formula, space group, system, method, effective mass of electrons [mₑ]
trigonal ScCu2InO4, P-3m1, -1% strain applied along the [1-100] axis, GLLB-SC, 0.51